DFT results

Task: estimate the PBEsol result for the (110) surface of Heusler Ni2MnSn (space group Fm-3m) (6.3 Å film).
Answer: DOS within ~0.2 eV of E_F 0.587 states/eV per atom, degree of spin polarisation around E_F -17.54 % and largest atomic spin magnetic moment 3.774 μ_B

Q: What does PET-OMat-S (machine-learned potential) give for monoclinic CuZnS₄ (space group No. 14)?
A: The ΔE_f is -0.2 eV per atom.

Task: estimate the HSE06@PBE result for the (101̄0) face of 4H-SiC (space group No. 186) (8.0 Å film with H-terminated surfaces).
Answer: E_vac − E_CBM 1.9 eV

Task: estimate the PBE result for Nb substituting for Ti in B11 TiAu (space group P4/nmm) (1 in 16).
Answer: a-axis length 3.351 Å, c lattice constant 6.115 Å, mean dopant–neighbour distance over the 14 closest atoms 3.014 Å and relative change in mean atomic volume 0.266 %

Task: estimate the PBEsol result for a Li-on-Pd substitution in C15 Laves phase BaPd₂ (1 out of 16).
Answer: substitution energy E_sub 0.8 eV

Task: estimate the r²SCAN result for neutral S on the Hg site in trigonal HgCd₃S₃Se (space group No. 156) (periodic cell with 32 atoms).
Answer: average nearest-neighbor outward relaxation at the defect site 0.133 Å and maximum atomic displacement in the host lattice 1.660 Å

Q: What does PBE give for monoclinic TaNbP₂ (space group No. 8) (remark: without LO-TO splitting)?
A: The highest-frequency Γ mode without LO–TO splitting is 416 1/cm.

Task: estimate the r²SCAN result for HgZnS2 (space group P63mc).
Answer: a-axis length 3.968 Å and c lattice constant 13.26 Å